Calculated properties

Formula; Space group; System; Method; Result
olivine-type Ca2SiSe4; -; -; r2SCAN+rVV10; "rms vibrational amplitude of Se in the a direction at 298 K 0.125 angstrom; RMS atomic displacement (Se, b axis, 298 K) 0.123 angstrom; rms displacement of Se along c at 298 K 0.110 angstrom"
Zr4CuP; P4/mcc; -; DFT (r2SCAN); "electron–phonon coupling constant λ 0.45; percentage of the electron-phonon coupling constant λ from the three lowest branches 22 %; critical temperature for superconductivity 0.69 K; anisotropic Tc 0.65 K; critical temperature Tc estimated with McMillan's equation 0.79 K; Allen–Dynes Tc 0.81 K"
CoScTe; F-43m; -; DFT (r2SCAN); "Co root mean square displacement (1D RMSD) at 0 K 0.040 angstrom; Sc root mean square displacement (1D RMSD) at 0 K 0.043 angstrom; Te root mean square displacement (1D RMSD) at 0 K 0.032 angstrom"
Cs3 Na1 Pb4; No. 63; temperature: 300 K; DFT (r2SCAN); "median free path of the heat carriers 9.8 nm; median heat-carrier speed 0.88 km/s; median relaxation time of heat-carrying phonons 8.9 ps"